RbNa₂BN₂ in I4/mmm was studied in r²SCAN, where its total magnetic moment per atom equals 0.00 Bohr magnetons per atom.
Within r²SCAN+rVV10, SbCH₃Cl₂ in Pm is found to have a total magnetic moment per atom of 0.00 Bohr magnetons per atom.